{"compound": "bare RuAl(110)", "system": "surface Ru atom (bonded to 6 Al and 4 Ru, and to Sn of the adsorbate; level with the adsorbate-free surface's top heavy atom) beside reacted Sn(NMe2)4 (split into C6H18N3Sn (on Al and Ru) and C2H6N (on Al and Ru)), coverage 1.00 per nm²", "method": "r2SCAN ΔSCF on r2SCAN+rVV10 geometries", "remark": "its lab check passed, but had no case like this; other products may be lower", "Ru 3d5/2 CLS relative to the substrate component [eV]": 0.13, "Ru 3d5/2 BE shift from the substrate line (initial-state part only) [eV]": 0.12, "relaxation contribution to the Ru 3d5/2 chemical shift with respect to the substrate peak [eV]": 0.01}